{"compound": "WSi", "system": "thin film exposing the (101) face, thickness ≈ 11 Å, C substituted for the outermost Si", "method": "GGA-PBEsol", "mean distance to the nearest neighbour [Å]": 2.375, "height between the outermost atoms [Å]": 8.857, "distance from a replaced site to the nearest atom of the rest of the film [Å]": 2.131}
{"compound": "ZrTeSe4", "space_group": "C2/m", "system": "sheet, 1 layer", "method": "HSE06+D3", "mean distance to the nearest neighbour [Å]": 2.709, "height between the outermost atoms [Å]": 3.165, "lattice constant a [Å]": 3.843, "lattice constant b [Å]": 6.782}
{"compound": "Pb₅SnS₄Se₂(101̄0) surface", "space_group": "P3̄m1", "system": "10.9 Å thick film", "method": "r2SCAN meta-GGA", "mean distance to the nearest neighbour [Å]": 2.786, "distance between the film's outermost nuclei [Å]": 10.06, "shortest distance between two atoms [Å]": 2.654}
{"compound": "ScRhCuAl(110) surface", "space_group": "F4̄3m", "system": "10.9 Å thick film", "method": "r2SCAN meta-GGA", "mean distance to the nearest neighbour [Å]": 2.606, "distance between the film's outermost nuclei [Å]": 9.054, "shortest distance between two atoms [Å]": 2.528}